First-principles data

crystal, case, functional, remark, result
otherwise clean Si(001)-(2×1) with one subsurface Ge atom directly below the reaction site, "reaction Cl* + H* → HCl(g) (recombinative desorption) at the two atoms of one dimer (Si-Cl and Si-H), 2.36 nm² cell", RPBE//r2SCAN+rVV10, r2SCAN+rVV10 missed its lab check on barriers; a lower path may exist; no saddle was found, "ΔE‡ 2.32 eV; max(E_j − E_i) over all states i and later states j of the reaction path, including the desorbed state 2.41 eV"
Si(111) covered by 1 ML H (one per top Si atom), "etch step (*Si)GeF3 + HF(g) + H2O(g) → *SiH + GeF4(g) + H2O(g) (HF breaking the last Ge-Si back bond, with H2O as the proton's relay), 1.15 nm² cell", ωB97M-V//r2SCAN+rVV10 with a CCSD(T) cluster correction, r2SCAN+rVV10 missed its lab check on barriers, "activation barrier relative to the adsorbed state 2.35 eV; energy of the TS referenced to the separated reactants 1.49 eV; activation energy of the reverse reaction, measured from the adsorbed products 1.78 eV"
otherwise H-passivated 4H-SiC(0001) surface with bilayer-high steps, "reaction PH3(g) → PH2* + H* (dissociative adsorption) at two neighbouring atoms of a step's edge (bare C and bare C), 2.62 nm² cell", rev-vdW-DF2//r2SCAN+rVV10, r2SCAN+rVV10 missed its lab check on barriers; a spin crossing wasn't calculated, activation barrier relative to the adsorbed state 0.06 eV; apparent barrier referenced to separated reactants -1.50 eV; reverse activation barrier E_a(rev) 2.05 eV
"methylated amorphous SiO2 as a model for SiOCH, with 2.8 Si–CH3 nm⁻² and 1.4 OH nm⁻²", "reaction O-H* + SnCl4 → O-SnCl3* + HCl, 1.45 nm² cell", r2SCAN+rVV10, this method missed its lab check on barriers; one patch of a glass that a learned potential made; the slab may have a lower form, activation energy from the adsorbed state 0.79 eV; transition-state energy referenced to the reactants at infinite separation 0.21 eV
"hydroxylated monoclinic HfO2(-111), with 2.3 terminal OH and 2.3 bridging OH per nm²", "reaction O-H* + Hf(OtBu)4 → O-Hf(OtBu)3* + tBuOH (first ligand exchange), 1.31 nm² cell", HSE06-D3(BJ)//r2SCAN+rVV10, r2SCAN+rVV10 missed its lab check on barriers; a higher saddle may lie on the way; crowded by its periodic images, activation barrier relative to the adsorbed state 1.10 eV; apparent barrier referenced to separated reactants -2.34 eV; reverse reaction barrier relative to the adsorbed product state 0.40 eV
Si0.25Ge0.75(001) 2×1 surface under H coverage, "reaction H* + H* → H2(g) (recombinative desorption) at neighbouring atoms of two dimers in one row (Si-H and Si-H), 2.51 nm² cell", r2SCAN+rVV10, this method missed its lab check on barriers; one random arrangement of the alloy, "ΔE‡ 2.38 eV; reverse reaction barrier relative to the adsorbed product state 0.09 eV; max(E_j − E_i) over all states i and later states j of the reaction path, including the desorbed state 2.38 eV"
bare Cu(111), "reaction Mo(NtBu)2(NMe2)2 → Mo(NtBu)2(NMe2)* + NMe2* (Mo(NtBu)2(NMe2)2 = bis(tert-butylimido)bis(dimethylamido)molybdenum), 1.48 nm² cell", rev-vdW-DF2//r2SCAN+rVV10, r2SCAN+rVV10 missed its lab check on barriers, activation energy from the adsorbed state 0.79 eV; transition-state energy referenced to the reactants at infinite separation -0.44 eV
"fluorinated β-Ga2O3(010), with 2.9 terminal F and 8.7 bridging F per nm²", "etch step *GaF3 + HF(g) → *GaF3-F + H (on 1 O) (HF splitting its H-F bond), 1.37 nm² cell", HSE06-D3(BJ)//r2SCAN+rVV10, "not checked against measurements; the surface is metastable, as it has a lower form", activation barrier relative to the adsorbed reactants 1.10 eV; ΔE‡ measured from the separated reactants -0.08 eV; backward barrier 0.71 eV
Ge(111) with a monolayer of H (one on each outermost Ge atom), "etch step (*Ge)SiI3 + I2(g) → *GeI + SiI4(g) (I2 breaking the last Si-Ge back bond), 1.25 nm² cell", rev-vdW-DF2//r2SCAN+rVV10, r2SCAN+rVV10 missed its lab check on barriers; a lower path may exist, "activation barrier relative to the adsorbed reactants 1.42 eV; ΔE‡ measured from the separated reactants 0.84 eV; activation energy of the reverse reaction starting from the adsorbed products 2.40 eV; max(E_later − E_earlier) over all pairs of states on the reaction pathway, desorption included 1.42 eV"
amorphous Si3N4 with 4.3 NH2 and 4.3 NH per nm², "reaction N-H* + Hf(NO3)4 → N-Hf(NO3)3* + HNO3, 1.16 nm² cell", HSE06-D3(BJ)//r2SCAN+rVV10, r2SCAN+rVV10 missed its lab check on barriers; crowded by its periodic images; its edge-sharing tetrahedra may be unusually reactive; one patch of a glass that a learned potential made; the slab has a lower form, activation energy from the adsorbed state 1.06 eV; transition-state energy referenced to the reactants at infinite separation -0.79 eV
TiN(100) (clean surface), "reaction WF6 → WF5* + F* at a full inhibitor layer of butanethiol (bound by BuSH → C4H9S* + ½ H2; 5.6 per nm²), 1.78 nm² cell", r2SCAN+rVV10, "not checked against measurements; an unconfirmed saddle; its electronic state is in doubt; other bonds change too; the inhibitors move aside, over an unknown barrier; the reference layer relaxed to a lower form", activation energy from the adsorbed state 1.42 eV
fluorinated α-Al2O3 (0001) surface with an F coverage of 10.2 nm⁻², "ligand transfer F* + Si(CH3)4 → CH3* + SiF(CH3)3, which hands CH3 to a top Al atom (originally bonded to 2 O and 2 F), 1.37 nm² cell", HSE06-D3(BJ)//r2SCAN+rVV10, r2SCAN+rVV10 missed its lab check on barriers; a higher saddle may lie on the way; the starting site has a lower form, "activation barrier relative to the adsorbed state 1.04 eV; energy of the TS referenced to the separated reactants 0.69 eV; activation energy of the reverse reaction, measured from the adsorbed products 1.43 eV; largest cumulative energy rise from any state to a later one on the reaction and desorption pathway 1.04 eV"
bare Pt(111), "reaction Mo(PhEt)2 → Mo(PhEt)* + PhEt* (Mo(PhEt)2 = bis(ethylbenzene)molybdenum), 1.07 nm² cell", RPBE//r2SCAN+rVV10, "r2SCAN+rVV10 missed its lab check on barriers; crowded by its periodic images; from a constrained structure, not a true saddle; its electronic state is in doubt; the adsorbed molecule has a nearly broken bond", activation energy from the adsorbed state -0.22 eV
"AlN(0001), with NH2 on three in four of the top Al atoms and NH3 on the rest", "reaction NH2* + BuPO3H2 → O2P(OH)Bu* + NH3 (BuPO3H2 = butylphosphonic acid), 1.00 nm² cell", rev-vdW-DF2//r2SCAN+rVV10, r2SCAN+rVV10 missed its lab check on barriers; a higher saddle may lie on the way; the polar slab has an unscreened field, activation energy from the adsorbed state 3.04 eV; transition-state energy referenced to the reactants at infinite separation 2.09 eV
"a-Si2N2O with NH2, OH and NH surface densities of 1.7, 3.4 and 3.4 nm⁻²", "reaction N-H* + Ge2H6 → N-GeH3* + GeH4, 1.18 nm² cell", rev-vdW-DF2//r2SCAN+rVV10, "r2SCAN+rVV10 missed its lab check on barriers; a higher saddle may lie on the way; an approximate top, which may be no true saddle; its edge-sharing tetrahedra may be unusually reactive; one patch of a glass that a learned potential made; the slab has a lower form", activation energy from the adsorbed state 1.63 eV; transition-state energy referenced to the reactants at infinite separation 1.22 eV
"Ru(0001), with a full layer of H in fcc hollows", "reaction Ru(EtCp)2 → Ru(EtCp)* + EtCp* (Ru(EtCp)2 = bis(ethylcyclopentadienyl)ruthenium), 1.01 nm² cell", r2SCAN+rVV10, this method missed its lab check on barriers; crowded by its periodic images; the saddle may be that of another motion, activation energy from the adsorbed state 2.06 eV; transition-state energy referenced to the reactants at infinite separation 1.11 eV